Simulation summary

ZrSnHf2Si4O16 (Immm), neutral Hf_Si defect (site 2 of 2), supercell of 24 atoms; HSE06+D3(BJ)-ATM; calculated widest band gap in the vicinity of the Fermi level: 4.216 eV; calculated E_LUMO − E_HOMO: 4.216 eV
1T-SnSSe, ultrathin sheet, 1-layer; r2SCAN+rVV10 (remark: doubtful: it includes the strain energy of another functional's geometry); formation energy per atom: -0.4 eV/atom